First-principles data

[TASK] interstitial H near the interface of amorphous Y2O3 on amorphous SiO2, 5.6 Å into the amorphous Y2O3 from interface 2, bonded to 1 O + 1 Y at charge +1, bonded to 4 Y at charge -2 (remark: one site in one model; the glass itself may hold the carrier; its depth differs with its charge; the same calculation in HSE06 missed its lab check): transition level above valence band of amorphous Y2O3 (-1/-2) = 5.10 eV